Calculations on Nb3VCr2Co2 (space group Cmcm) with r2SCAN meta-GGA yield a formation energy from the elements of 0.1 eV atom⁻¹.
Calculations on Ag<sub>9</sub>Al<sub>5</sub>Zn (space group R3) with PET-OMAD-S (machine-learned potential) yield a formation energy from the elements of 0.0 eV atom⁻¹.
Calculations on Ga2Al2NP3 (space group P3m1) with SevenNet-0 (machine-learned potential) yield a formation energy from the elements of -0.4 eV atom⁻¹.
Calculations on CaMgIn2Al (space group I-4m2) with optB88-vdW yield a formation energy from the elements of -0.3 eV atom⁻¹.